First-principles data

According to DFT (PBE), CdZrCSe (P3m1) (+2% uniaxial strain along [0001], other dimensions held) has a lowest zone-center optical phonon frequency (negative if imaginary) of 72.38 cm^-1.
According to DFT (PBEsol), monoclinic ordered TiSi0.5Ge0.5 (P2/m, #10) (+3% (001) biaxial strain) has a lowest zone-center optical phonon frequency (negative if imaginary) of 69.07 cm^-1.
At the DFT-LDA level, cubic Ni3Sb (Pm-3m, #221) shows a lowest zone-center optical phonon frequency (negative if imaginary) of 145.7 cm^-1.
According to MACE-MPA-0+D3(BJ) (machine-learned potential), monoclinic Ti2HfPb3O9 (Cm, #8) has a lowest zone-center optical phonon frequency (negative if imaginary) of 30.93 cm^-1.
At the PET-OMAD-S+D3(BJ) (machine-learned potential) level, trigonal PtSnS4 (P-3m1, #164) (remark: doubtful: it relaxed to a cell whose proportions differ from the given one's by over 8%) shows a lowest zone-center optical phonon frequency (negative if imaginary) of 47.61 cm^-1.
According to SevenNet-0+D3(BJ) (machine-learned potential), a two-dimensional structure of CdCl2 (ΔL/L_0 = +3% along the in-plane direction orthogonal to a shortest lattice vector, other dimensions clamped) has a lowest zone-center optical phonon frequency (negative if imaginary) of 108.9 cm^-1.
At the DFT (PBEsol) level, orthorhombic NiSi (Pmmn, #59) (under uniaxial strain of -4.5% in the [001] direction, other dimensions fixed) shows a lowest zone-center optical phonon frequency (negative if imaginary) of 194.2 cm^-1.
At the DFT (PBE) level, a two-dimensional structure of GaSe shows a lowest zone-center optical phonon frequency (negative if imaginary) of 54.25 cm^-1.
At the DFT (PBE) level, tetragonal CuO (P42/mmc, #131) (+3% shear, axes [110] and [001]) shows a lowest zone-center optical phonon frequency (negative if imaginary) of 172.4 cm^-1.
At the PET-OMat-S (machine-learned potential) level, GeWO5 (Pmc21) shows a lowest zone-center optical phonon frequency (negative if imaginary) of 39.80 cm^-1.
At the PBE+D3(BJ) level, trigonal Mg2CaN2 (P-3m1, #164) shows a lowest zone-center optical phonon frequency (negative if imaginary) of 190.8 cm^-1.
According to DFT (PBE), trigonal ordered In0.5Al0.5N (P3m1, #156) (+2% (0001) biaxial strain) has a lowest zone-center optical phonon frequency (negative if imaginary) of 148.5 cm^-1.